Computed values

Crystal  System  Theory  Remark  Stable charge across the gap of 4H-SiC [e]
C on Si's site near the interface of nitrided SiO2 on the polar faces of 4H-SiC  in a-SiO2 at a distance of 5.6 Å from interface 2, where the 4H-SiC (000-1) C face meets nitrided SiO2, at a position bonded to 4 O  TASK  one site in one model; shallow levels aren't counted  0.00